DFT results

## Sc2Al3SiGe (space group P-1), +1.5% biaxial strain in the (001) plane
HSE06 results
density of states within about 0.4 eV of the Fermi energy: 0.254 states/eV per atom

## ZrCoGe (space group Pnma, orthorhombic), +1% (001) biaxial strain
AM05 results
density of states within about 0.4 eV of the Fermi energy: 0.732 states/eV per atom

## MgLaYAl (space group P42/mmc)
HSE06 results
density of states within about 0.4 eV of the Fermi energy: 0.606 states/eV per atom

## Y2Co6Al3B (space group P-6m2)
MVS results
density of states within about 0.4 eV of the Fermi energy: 0.866 states/eV per atom

## Ta3NbW2C3 (space group P3m1), P3m1 order with 0% unlike pairs
PBEsol results
density of states within about 0.4 eV of the Fermi energy: 0.366 states/eV per atom

## CrPt5P (space group P4/mmm, tetragonal), spin polarization neglected
r²SCAN-L results
density of states within about 0.4 eV of the Fermi energy: 1.195 states/eV per atom

## Ti2FeIr2CuGa2 (space group I-4, tetragonal)
BLYP results
density of states within about 0.4 eV of the Fermi energy: 0.409 states/eV per atom

## HfSn3S6Te2 (space group P3m1, trigonal)
r²SCAN-L results
density of states within about 0.4 eV of the Fermi energy: 0.187 states/eV per atom

## NbWMn4 (space group P-3m1, trigonal)
LDA results
remark: doubtful: the average over energy may be far from the value at the Fermi level itself, and can even change the other way
density of states within about 0.4 eV of the Fermi energy: 1.402 states/eV per atom

## LiZrPdAl (space group P-43m)
rMS-RPBEl results
density of states within about 0.4 eV of the Fermi energy: 0.293 states/eV per atom
energy relative to the F-43m ordering: 139.2 meV atom⁻¹

## Zr3Bi2P (space group Cmcm)
LDA results
density of states within about 0.4 eV of the Fermi energy: 0.580 states/eV per atom

## Mn4Ru8SbAs3 (space group Pm-3m, cubic)
PBEsol+SOC results
density of states within about 0.4 eV of the Fermi energy: 0.611 states/eV per atom
maximum spin magnetic moment on a single atom: 3.390 μB
largest single-atom μ_orb (magnitude): 0.040 μB